## MoCl adsorbed on Si-terminated tetragonal MoSi2(112)
rev-vdW-DF2 results
remark: this method missed its lab check
formation energy (reference species: Mo(s), HCl(g), H<sub>2</sub>(g)): -1.42 eV